Simulation summary

r2SCAN meta-GGA gives the complex formed by substitutional zinc on the gallium site and a beryllium interstitial in wurtzite GaN (space group P63mc, No. 186) (charge +1, Cs symmetry, local vibrational mode: the 5th highest of 7, in a phonon gap) a fraction of the mode's kinetic energy on a Ga atom 2.61 Å from the defect's Be atom of 0.02 and an angle of the mode eigenvector to the crystallographic c axis at the defect's beryllium atom of 8 degrees.